1. TaZrN2 (space group P-3m1): DFT-LDA DOS near EF (about ±0.2 eV) 0.395 states/eV per atom, average electron speed at the Fermi level 5.076 10⁵ m/s
2. ZnTe (space group P6_422), -2.4% strain along [1-100], no Poisson relaxation: GW (G₀W₀@r²SCAN) calculated VBM–CBM gap 1.46 eV [experiment: unstrained ZnTe (sphalerite, F-43m): band gap 2.2 eV]
3. Ga2O3 (space group Pbcn), -0.5% biaxial strain in the (010) plane: MACE-MPA-0 (machine-learned potential) energy difference ΔE with respect to the unstrained lattice 0.557 meV per atom, average in-plane normal stress (+ tensile, − compressive) -1.850 GPa
4. CH2As4 (space group Pm): rev-vdW-DF2 (remark: without LO-TO splitting) top zone-centre optical mode 2967 1/cm